{"compound": "Zn2Sn3O8", "space_group": "C2/m", "system": "at 600 K", "method": "DFT-r2SCAN", "median group speed of heat-carrying modes in the direction of poorest heat conduction [km s⁻¹]": 2.0, "median heat-carrier lifetime in the least thermally conductive direction [ps]": 33}
{"compound": "Co₅Sr₆O₁₅", "space_group": "C2, No. 5", "system": "at 600 K", "method": "r2SCAN+U", "median group speed of heat-carrying modes in the direction of poorest heat conduction [km s⁻¹]": 1.9, "median heat-carrier lifetime in the least thermally conductive direction [ps]": 1.9}
{"compound": "beta-hafnium chloronitride", "system": "at 600 K", "method": "r2SCAN+rVV10", "median vg (heat carriers, highest-κ direction) [km s⁻¹]": 2.3, "median relaxation time of heat-carrying phonons along the highest-κ direction [ps]": 5.4}
{"compound": "CsSb2S4", "space_group": "P-1", "system": "at 300 K", "method": "r2SCAN+rVV10", "median group speed of heat-carrying modes in the direction of poorest heat conduction [km s⁻¹]": 0.96, "median heat-carrier lifetime in the least thermally conductive direction [ps]": 9.3}
{"compound": "MgMn3O7", "space_group": "R-3", "system": "at 300 K", "method": "r2SCAN+U", "median vg (heat carriers, highest-κ direction) [km s⁻¹]": 4.1, "median relaxation time of heat-carrying phonons along the highest-κ direction [ps]": 27}
{"compound": "ScSbSe3", "space_group": "R3m", "system": "at 600 K", "method": "r2SCAN+rVV10", "median group speed of heat-carrying modes in the direction of poorest heat conduction [km s⁻¹]": 1.6, "median heat-carrier lifetime in the least thermally conductive direction [ps]": 39}
{"compound": "OsRuSrO₆", "space_group": "P312, No. 149", "system": "at 300 K", "method": "DFT-r2SCAN", "median group speed of heat-carrying modes in the direction of poorest heat conduction [km s⁻¹]": 1.5, "median heat-carrier lifetime in the least thermally conductive direction [ps]": 13}
{"compound": "PdSeO3", "space_group": "P21/m", "system": "at 600 K", "method": "r2SCAN+rVV10", "median vg (heat carriers, highest-κ direction) [km s⁻¹]": 1.8, "median relaxation time of heat-carrying phonons along the highest-κ direction [ps]": 7.5}
{"compound": "CrAlSe₃", "space_group": "Pnma, No. 62", "system": "at 600 K", "method": "DFT-r2SCAN", "median vg (heat carriers, highest-κ direction) [km s⁻¹]": 1.9, "median relaxation time of heat-carrying phonons along the highest-κ direction [ps]": 14}
{"compound": "ZrSe₂ (zirconium(IV) selenide)", "space_group": "R3̄m, No. 166", "system": "at 300 K", "method": "r2SCAN+rVV10", "median group speed of heat-carrying modes in the direction of poorest heat conduction [km s⁻¹]": 2.0, "median heat-carrier lifetime in the least thermally conductive direction [ps]": 63}
{"compound": "Pt₃Cs₂S₄", "space_group": "Fmmm, No. 69", "system": "at 300 K", "method": "r2SCAN+rVV10", "median group speed of heat-carrying modes in the direction of poorest heat conduction [km s⁻¹]": 0.84, "median heat-carrier lifetime in the least thermally conductive direction [ps]": 24}
{"compound": "Y₂TeSe₂", "space_group": "Immm, No. 71", "system": "at 600 K", "method": "r2SCAN+rVV10", "median vg (heat carriers, highest-κ direction) [km s⁻¹]": 2.2, "median relaxation time of heat-carrying phonons along the highest-κ direction [ps]": 2.4}